First-principles data

Compound; Symmetry; Theory; Remark; Formation energy per atom [eV/atom]
tetragonal GaRhV2; P4/mmm, no. 123; WC; doubtful: it includes the strain energy of another functional's geometry; -0.3
TaWRu3Co3; P4mm; r2SCAN; -; 0.0
monoclinic ordered Mg0.5Zn0.5Se0.25S0.75; C2, no. 5; r2SCAN; -; -1.3
cubic BiNa2IO6; Fm-3m, no. 225; LDA; -; -1.1
cubic InAlAgLa; F-43m, no. 216; HSE06; doubtful: it includes the strain energy of another functional's geometry; -0.3
orthorhombic Sn2CdZnLa3; Imm2, no. 44; MS0; -; -0.7
tetragonal RbP3; I4/mcm, no. 140; PET-OMAD-S (machine-learned potential); -; 0.2
tetragonal In3P2Bi; I-4m2, no. 119; PBEsol+D3(BJ); doubtful: it includes the strain energy of another functional's geometry; 0.0
Ag4TeSe; P4mm; RPA@r2SCAN; -; 0.0
rhombohedral TiYBr6; R3, no. 146; HSE06+D3(BJ); doubtful: it includes the strain energy of another functional's geometry; -2.0
tetragonal Sn2Rh; I4/mcm, no. 140; MS-B86bl; -; -0.5
trigonal ZrCuSe2; P-3m1, no. 164; r2SCAN-L; -; -0.9
rhombohedral Ca2RbO6I; R-3, no. 148; SevenNet-l3i5 (machine-learned potential); -; -1.7
PdNi3Si2; P4mm; MS2; -; -0.5
tetragonal Ga7As6Bi; I-4m2, no. 119; PET-MAD-S 1.6+D3(BJ) (machine-learned potential); -; -0.4
tetragonal ordered In0.25Al0.75P; I-42m, no. 121; PET-OMat-S+D3(BJ) (machine-learned potential); -; -0.5